a-Al₂O₃ (7.2 F/nm²), surface Al atom (bonded to 4 O, and to F of the adsorbate; 3.0 Å below the adsorbate-free surface's top heavy atom) beside reacted HF (split into F (on Al) and H (on O)), at a coverage of 0.90/nm² / r²SCAN on r²SCAN+rVV10 geometries (remark: one small patch, and a learned potential made the glass; the surface is metastable, as it has a lower form; other products may be lower) / initial-state Bader charge of Al (no core hole) 2.50 e / Q_Bader of Al (final state, incl. core-hole charge) 2.96 e